First-principles data

fluorinated (111)-oriented bixbyite In2O3 surface with 3.4 μ-F per nm², surface O atom (bonded to H and 3 In; 0.8 Å below the adsorbate-free surface's top heavy atom) beside reacted HCOOH (split into CHO2 (on In) and H (on O)), coverage 0.56 per nm²
functional: r2SCAN on r2SCAN+rVV10 geometries
remark: other products may be lower
ground-state partial charge on O from Bader analysis: -1.31 e
Q_Bader of O (final state, incl. core-hole charge): -0.87 e

hydroxyl-covered monoclinic HfO2(001) with a bridging OH density of 7.6 × 10¹⁴ cm⁻², surface O atom (bonded to H and 2 Hf; accepting an H bond from O; 0.2 Å below the adsorbate-free surface's top heavy atom) beside reacted HF (split into F (on Hf) and H (on O)), coverage 0.95 per nm²
functional: r2SCAN on r2SCAN+rVV10 geometries
remark: other products may be lower
ground-state partial charge on O from Bader analysis: -1.33 e
Q_Bader of O (final state, incl. core-hole charge): -0.85 e

H-terminated Si(100)-(2×1) (one H per dimer atom), O atom (in NO; bonded to N) of reacted NO (inserted into a surface Si-Si bond), coverage 0.85 per nm²
functional: r2SCAN on r2SCAN+rVV10 geometries
remark: other products may be lower; less sure, as electrons probably drifted into a level that the hole pulls down
Q_Bader of O (final state, incl. core-hole charge): -0.41 e
local spin magnetic moment on O in the core-hole state: 0.04 Bohr magnetons
number of electrons gained by the adsorbate on core-hole formation from Bader analysis, which overestimates the charge transfer: 0.80

bare (110)-oriented molybdenum surface, O atom (bonded to C, and to Mo of the surface; one of 2 alike) of intact adsorbed dicobalt hexacarbonyl tert-butylacetylene, coverage 0.65 per nm²
functional: r2SCAN on r2SCAN+rVV10 geometries
remark: partly dissociated, with a bond stretched by over 18%
ground-state partial charge on O from Bader analysis: -1.15 e
Q_Bader of O (final state, incl. core-hole charge): -0.76 e
number of electrons gained by the adsorbate on core-hole formation from Bader analysis, which overestimates the charge transfer: 0.86
spread of the O 1s initial-state shifts across like atoms (highest minus lowest): 0.11 eV

hexagonal La2O3 (space group No. 164), F_O-Hf_La pair, charge +2, on the O site with 6 La at 2.73 Å, atom: O with 1 Hf at 2.20 Å, 4 La at 2.60 to 2.80 Å and 2 O at 2.72 to 2.80 Å, 2.2 Å from the defect
functional: r2SCAN
ground-state q_Bader(O): -1.41 e
Δq_Bader(O) relative to the pristine bulk: 0.03 e

bare (110)-oriented copper surface, O atom (in ClMoO2; bonded to Mo, and to 2 Cu of the surface) of the adsorbed product of the step MoO2Cl2 → MoO2Cl* + Cl*, coverage 0.93 per nm²
functional: r2SCAN on r2SCAN+rVV10 geometries
remark: not fully relaxed in its magnetic state; the product may have lower forms
ground-state partial charge on O from Bader analysis: -1.00 e
Q_Bader of O (final state, incl. core-hole charge): -0.71 e
number of electrons gained by the adsorbate on core-hole formation from Bader analysis, which overestimates the charge transfer: 0.83

wurtzite ZnO, Li_Zn-Li_i pair, charge 0, atom: O with 2 Li at 1.95 to 1.96 Å and 3 Zn at 1.97 to 2.00 Å, 1.9 Å from the defect
functional: r2SCAN
ground-state q_Bader(O): -1.34 e
Δq_Bader(O) relative to the pristine bulk: -0.07 e

am-Ta2O5 with a surface OH concentration of 4.7 per nm², surface O atom (bonded to 2 H and Ta; donating an H bond to Cl; 2.0 Å below the adsorbate-free surface's top heavy atom) beside reacted HCl (split into Cl (on Ta) and H (on O)), coverage 0.79 per nm²
functional: r2SCAN on r2SCAN+rVV10 geometries
remark: one small patch, and a learned potential made the glass; the surface is metastable, as it has a lower form; other products may be lower
ground-state partial charge on O from Bader analysis: -1.29 e
Q_Bader of O (final state, incl. core-hole charge): -0.90 e

β-Si3N4(0001) slab with 6.0 F and 6.0 NH per nm² on its surface, O atom (bonded to C and Al; accepting an H bond from N) of intact adsorbed AlMe2(OiPr), coverage 0.67 per nm²
functional: r2SCAN on r2SCAN+rVV10 geometries
remark: at best metastable, as a reacted form is lower
ground-state partial charge on O from Bader analysis: -1.40 e
Q_Bader of O (final state, incl. core-hole charge): -0.79 e
number of electrons gained by the adsorbate on core-hole formation from Bader analysis, which overestimates the charge transfer: 0.07

α-Al2O3 (space group No. 167), Re_Al, charge +4, atom: O with 1 Re at 1.82 Å and 3 Al at 1.96 to 2.21 Å, 1.8 Å from the defect
functional: r2SCAN
ground-state q_Bader(O): -1.18 e
Δq_Bader(O) relative to the pristine bulk: 0.49 e

zinc-blende GaAs, Cu_Ga-O_As pair, charge -1, atom: O with 3 Ga at 2.01 Å, part of the defect
functional: r2SCAN
ground-state q_Bader(O): -1.16 e

hydroxylated α-cristobalite SiO2(101) (single silanols, 4.9 OH/nm²), O atom (in C2H7O3Si; bonded to H and O; accepting an H bond from O, donating an H bond to O) of the adsorbed product of the step O-SiHMe2* + O3 → O-SiMe2(OOOH)* (earlier: SiH2Me2 binds at O-H and loses H as H2), coverage 0.61 per nm²
functional: r2SCAN on r2SCAN+rVV10 geometries
remark: the product may have lower forms; less sure, as electrons probably drifted into a level that the hole pulls down
Q_Bader of O (final state, incl. core-hole charge): -0.40 e
number of electrons gained by the adsorbate on core-hole formation from Bader analysis, which overestimates the charge transfer: 0.11

clean, distorted cubic TaN(100) surface, O atom (in Cl4MoO; bonded to Mo, and to Ta of the surface) of reacted MoOCl4 (split into Cl4Mo (on N and Ta) and O (on Ta)), coverage 0.65 per nm²
functional: r2SCAN on r2SCAN+rVV10 geometries
remark: the thin slab distorts; the surface is metastable, as it has a lower form; other products may be lower
ground-state partial charge on O from Bader analysis: -1.01 e
Q_Bader of O (final state, incl. core-hole charge): -0.68 e
number of electrons gained by the adsorbate on core-hole formation from Bader analysis, which overestimates the charge transfer: 0.80

periclase (MgO), B_Mg-Ti_Mg pair, charge +3
functional: r2SCAN
average Bader charge of 2 O atoms 1.6 Å from the defect center: -1.44 e
Bader charge on a single O atom at 1.9 Å from the defect centre: -1.66 e
Bader charge on a single O atom at 2.5 Å from the defect centre: -1.54 e
average Bader charge of 3 O atoms 2.7 Å from the defect center: -1.65 e
Bader charge on a single O atom at 2.9 Å from the defect centre: -1.52 e
average Bader charge of 2 Mg atoms 3.6 Å from the defect center: 1.66 e

amorphous SiO2 layer between (001)-oriented TiN electrodes with an additional 1.7 oxygen atoms per square nanometre, O atom (bonded to 1 Si at 1.61 Å and 1 Ti at 1.89 Å with an angle of 116°; 4.2 Å from the defect's centre; 1.9 Å into the amorphous SiO2 from the electrode's outer plane) at La on Si's site (2.9 Å into the amorphous SiO2 from the electrode's outer plane) in a stack
functional: r2SCAN
remark: one small model of the interface; atoms move off their sites
Bader partial charge q of oxygen (ground state): -1.46 e
on-site electron population difference, core-hole state minus ground state, in bands within ~1 eV of EF: -0.02

monoclinic Ga2O3, N_O-Zn_Ga pair, charge 0, on the O site with 3 Ga at 1.84 to 1.94 Å and the Ga site with 4 O at 1.84 to 1.87 Å
functional: r2SCAN
Bader charge on a single O atom at 2.1 Å from the defect centre: -0.94 e
Bader charge on a single O atom at 2.3 Å from the defect centre: -1.29 e
Bader charge on a single Ga atom at 2.3 Å from the defect centre: 1.84 e
Bader charge on a single O atom at 2.4 Å from the defect centre: -1.29 e
Bader charge on a single Ga atom at 2.6 Å from the defect centre: 1.94 e
Bader charge on a single O atom at 2.6 Å from the defect centre: -1.28 e

tetragonal TiSrO3 (space group No. 140), La_Sr-Vac_Ti pair, charge -3
functional: r2SCAN
Bader charge on a single O atom at 3.5 Å from the defect centre: -1.31 e
Bader charge on a single O atom at 3.6 Å from the defect centre: -1.32 e
Bader charge on a single Sr atom at 4.0 Å from the defect centre: 1.62 e
average Bader charge of 2 O atoms 4.4 Å from the defect center: -1.31 e
Bader charge on a single O atom at 4.5 Å from the defect centre: -1.31 e
average Bader charge of 3 Ti atoms 4.9 Å from the defect center: 2.24 e

fluorinated anatase TiO2(101), with 5.2 terminal F and 5.2 bridging F per nm², O atom (bonded to H and C, and to Ti of the surface; donating an H bond to F) of intact adsorbed acetylacetone (enol), coverage 0.86 per nm²
functional: r2SCAN on r2SCAN+rVV10 geometries
remark: a bond of the surface opens
ground-state partial charge on O from Bader analysis: -1.25 e
Q_Bader of O (final state, incl. core-hole charge): -0.79 e
number of electrons gained by the adsorbate on core-hole formation from Bader analysis, which overestimates the charge transfer: 0.16

clean GaN(10-10), O atom (in C6O5W; bonded to C; 5.2 Å above the adsorbate-free surface's top heavy atom) of reacted W(CO)6 (split into C6O5W (on Ga and N) and O (on Ga)), coverage 1.01 per nm²
functional: r2SCAN on r2SCAN+rVV10 geometries
remark: other products may be lower
ground-state partial charge on O from Bader analysis: -1.10 e

cubic Sc2O3 (space group No. 206), Al_Sc-Zr_Sc pair, charge -1, on the Sc site with 6 O at 2.12 Å and the Sc site with 6 O at 2.08 to 2.16 Å
functional: r2SCAN
Bader charge on a single O atom at 3.2 Å from the defect centre: -1.39 e
Bader charge on a single Sc atom at 3.2 Å from the defect centre: 1.91 e
average Bader charge of 2 O atoms 3.3 Å from the defect center: -1.46 e
Bader charge on a single O atom at 3.7 Å from the defect centre: -1.39 e
Bader charge on a single Sc atom at 3.9 Å from the defect centre: 1.99 e
average Bader charge of 2 Sc atoms 4.2 Å from the defect center: 2.06 e

amorphous InGaZnO4 with 6.9 OH per nm², O atom (in Br2HOSn; bonded to H and Sn, and to Ga of the surface) of the adsorbed product of the step O-SnBr3* + H2O → O-SnBr2(OH)* + HBr (earlier: SnBr4 binds at O-H and loses Br as HBr), coverage 0.86 per nm²
functional: r2SCAN on r2SCAN+rVV10 geometries
remark: one small patch, and a learned potential made the glass; the surface is metastable, as it has a lower form; the product may have lower forms
ground-state partial charge on O from Bader analysis: -1.27 e
Q_Bader of O (final state, incl. core-hole charge): -0.83 e
number of electrons gained by the adsorbate on core-hole formation from Bader analysis, which overestimates the charge transfer: 0.24

rhombohedral perovskite AlLaO3, Si_Al-Vac_Al pair, charge -2, atom: O with 1 Si at 1.71 Å and 4 La at 2.46 to 2.72 Å, 1.7 Å from the defect
functional: r2SCAN
ground-state q_Bader(O): -1.48 e
Δq_Bader(O) relative to the pristine bulk: 0.07 e

bare rutile-phase SnO2 (110) substrate, O atom (in C5HF6O2; bonded to C, and to Sn of the surface; one of 2 alike) of reacted hexafluoroacetylacetone (enol) (split into C5HF6O2 (on Sn) and H (on O)), coverage 0.78 per nm²
functional: r2SCAN on r2SCAN+rVV10 geometries
remark: other products may be lower
ground-state partial charge on O from Bader analysis: -1.22 e
Q_Bader of O (final state, incl. core-hole charge): -0.73 e
number of electrons gained by the adsorbate on core-hole formation from Bader analysis, which overestimates the charge transfer: 0.26

bixbyite Y2O3, Ge_Y-N_O pair, charge 0, on the Y site with 6 O at 2.25 to 2.33 Å
functional: r2SCAN
Bader charge on a single O atom at 2.3 Å from the defect centre: -1.42 e
Bader charge on a single O atom at 2.4 Å from the defect centre: -1.42 e
Bader charge on a single O atom at 2.5 Å from the defect centre: -1.40 e
average Bader charge of 2 O atoms 2.8 Å from the defect center: -1.43 e
average Bader charge of 2 Y atoms 2.9 Å from the defect center: 2.19 e
Bader charge on a single Y atom at 3.1 Å from the defect centre: 2.18 e

one oxygen atom introduced into the amorphous Hf41Si11N48 structure, in one cell, at the most stable site, with nearby atoms Hf 2.05, Hf 2.05, Hf 2.18 Å away
functional: r2SCAN
remark: a most stable site has a host atom moved to another place, and a lower one may have been missed; a learned potential made the glass
Bader atomic charge q(O): -1.35 e
partial atomic volume Ω_O (rough estimate): -2.6 Å^3
largest single-atom displacement in the host matrix (species: N): 3.12 angstrom

hydroxyl-covered monoclinic ZrO2(-111) with a bridging OH density of 4.5 × 10¹⁴ cm⁻², surface O atom (bonded to 3 Zr, and to Zn of the adsorbate; 1.2 Å below the adsorbate-free surface's top heavy atom) beside intact adsorbed ZnEt2, coverage 0.75 per nm²
functional: r2SCAN on r2SCAN+rVV10 geometries
remark: a bond of the surface opens
ground-state partial charge on O from Bader analysis: -1.33 e
Q_Bader of O (final state, incl. core-hole charge): -0.84 e

dimerized (100) surface of Si0.5Ge0.5 with (2×1) periodicity and one chlorine atom adsorbed on each dimer atom, O atom (bonded to 2 Si of the surface) of reacted N2O (split into N2 (with no bond to the surface) and O (on Si)), coverage 0.82 per nm²
functional: r2SCAN on r2SCAN+rVV10 geometries
remark: one random arrangement of the alloy; other products may be lower
ground-state partial charge on O from Bader analysis: -1.64 e
Q_Bader of O (final state, incl. core-hole charge): -0.97 e
number of electrons gained by the adsorbate on core-hole formation from Bader analysis, which overestimates the charge transfer: 0.33

AlN(10-10) with one NH2 on each surface Al atom and one H on each surface N atom, O atom (in C2H3O2, which has no bond to the surface; bonded to C; accepting 3 H bonds from N; one of 2 alike) of reacted acetic acid (split into C2H3O2 (with no bond to the surface) and H (on N)), coverage 1.08 per nm²
functional: r2SCAN on r2SCAN+rVV10 geometries
remark: other products may be lower
ground-state partial charge on O from Bader analysis: -1.29 e
Q_Bader of O (final state, incl. core-hole charge): -0.73 e
number of electrons gained by the adsorbate on core-hole formation from Bader analysis, which overestimates the charge transfer: 0.13
spread of the O 1s initial-state shifts across like atoms (highest minus lowest): 0.14 eV

one oxygen atom introduced into the amorphous Ti35Si22N43 structure, in one cell, at the most stable site, with nearby atoms Si 1.67, Si 1.70, Ti 2.27 Å away
functional: r2SCAN
remark: a most stable site has a host atom moved to another place, and a lower one may have been missed; a learned potential made the glass
Bader atomic charge q(O): -1.65 e
partial atomic volume Ω_O (rough estimate): 5.8 Å^3
largest single-atom displacement in the host matrix (species: N): 3.10 angstrom

alpha-quartz GeO2 (space group P3121), Y on Ge's site next to a vacancy of O, charge +1, atom: O with 3 Ge at 1.89 to 1.93 Å, 1.9 Å from the defect
functional: r2SCAN
ground-state q_Bader(O): -1.28 e
Δq_Bader(O) relative to the pristine bulk: -0.02 e

tetragonal HfSiO4 (space group No. 141), vanadium at the Hf position, charge +1, atom: O with 1 Si at 1.66 Å, 1 V at 1.96 Å and 1 Hf at 2.37 Å, 2.0 Å from the defect
functional: r2SCAN
ground-state q_Bader(O): -1.35 e
Δq_Bader(O) relative to the pristine bulk: 0.13 e

ZrHfO4 (space group No. 7), Al_Zr-Y_Hf pair, polar orthorhombic phase, Hf and Zr in alternate (001) planes, charge -2
functional: r2SCAN
Bader charge on a single O atom at 3.9 Å from the defect centre: -1.34 e
Bader charge on a single O atom at 4.1 Å from the defect centre: -1.36 e
Bader charge on a single Hf atom at 4.6 Å from the defect centre: 2.64 e
Bader charge on a single Zr atom at 4.6 Å from the defect centre: 2.66 e